DFT results

When Cr1 Mg1 O6 Si2 in C2/c, No. 15 is calculated with r2SCAN+U, the energy of formation is -2.9 eV per atom.
We ran r²SCAN on SrAgAs (strontium silver arsenide) in P63/mmc, No. 194 and found that its energy of formation is -0.9 eV per atom.
We ran r²SCAN on Sc3CoRu2 in Cmmm and found that its energy of formation is -0.5 eV per atom.
We ran r²SCAN on LiZrIrSn in F-43m and found that its energy of formation is -0.9 eV per atom.
When KBa2AcS4 (potassium barium actinium sulfide) in P2/m, No. 10 is calculated with r2SCAN+rVV10, the energy of formation is -2.3 eV per atom.
When RbLiCeBr6 (rubidium lithium cerium bromide) in P-31c, No. 163 is calculated with r2SCAN+rVV10, the energy of formation is -1.8 eV per atom.
When ScPdCuAu intermetallic in F-43m, No. 216 is calculated with r²SCAN, the energy of formation is -0.6 eV per atom.
When Sn2BiSb2 in R-3m is calculated with r2SCAN+rVV10, the energy of formation is 0.0 eV per atom.
When Au1 Br2 I2 Rb1 in P21/c, No. 14 is calculated with r2SCAN+rVV10, the energy of formation is -0.8 eV per atom.
We ran r2SCAN+rVV10 on BaCu2AlSe4 (barium copper aluminum selenide) in I222, No. 23 and found that its energy of formation is -1.0 eV per atom.
When NaLiRuCl6 (sodium lithium ruthenium chloride) in P-31c, No. 163 is calculated with r²SCAN, the energy of formation is -1.3 eV per atom.
When RbGd2F7 (rubidium gadolinium fluoride) in Cmmm, No. 65 is calculated with r²SCAN, the energy of formation is -4.1 eV per atom.
We ran r²SCAN on Mg2CrGa3 intermetallic in Cmcm, No. 63 and found that its energy of formation is -0.2 eV per atom.
When YSc5Sb6 (yttrium scandium antimonide) in C2/m, No. 12 is calculated with r2SCAN+rVV10, the energy of formation is -1.2 eV per atom.
When HfAu6Al intermetallic in C2/m, No. 12 is calculated with r²SCAN, the energy of formation is -0.3 eV per atom.
We ran r2SCAN+rVV10 on Tl2AgAuTe2 (thallium silver gold telluride) in P-6m2, No. 187 and found that its energy of formation is -0.2 eV per atom.